Computed values

We ran LDA on RhSn [P213] (+1% uniaxial strain along [110]) and found that its strain energy is 0.848 meV atom⁻¹ and its σ (uniaxial, tension positive) is 1.696 GPa.